(001)-oriented chalcopyrite ZnSnN2 surface (I-42d), terminated by Zn (out of ZnSn), with 2 N beneath, from the bulk band edges; HSE06; electron affinity χ 4.05 eV
K-phase YSiO2N (C2/c), oxygen on the nitrogen site, site 8f at 0.1 0.34 0.12, in the growth that favours it most; r2SCAN with HSE06 band edges (remark: By its imaginary polar vibration the perfect crystal would distort at 0 K, and these numbers are for the undistorted form); E_f(q = +1, E_F = E_VBM) -2.94 eV; E_f(q = -1, E_F = E_VBM) 6.29 eV
(10-11)-oriented Ag3CuO2 surface (R-3m), terminated by half a plane of Ag, with O beneath; r2SCAN; isotropic part of the surface stress tensor (positive for tension) 0.1 N/m
(121)-oriented α-BiNbO4 surface, O-terminated, with O and 2 O beneath, from the bulk band edges; HSE06; E_vac − E_VBM 8.06 eV
Ni2VSn (C2/m), (100) surface, ending in half a plane of Sn over Ni; r2SCAN; Sn surface-atom displacement along the outward normal, referenced to the slab center -0.16 Å
La2Cu2O5 (Pbam), (010) surface, ending in O over La; r2SCAN; O surface-atom displacement along the outward normal, referenced to the slab center -0.11 Å
(01-1)-oriented C10H12CdN4O4 surface (P-1), H-terminated, with H (out of CONH), C, H, CO (out of C3O), O (out of CONH), H, Cd and N beneath, from the bulk band edges; HSE06; E_vac − E_VBM 6.31 eV
MoTe1.933O0.067 (P63/mmc), random alloy; r2SCAN+rVV10; formation energy from the elements -0.34 eV per atom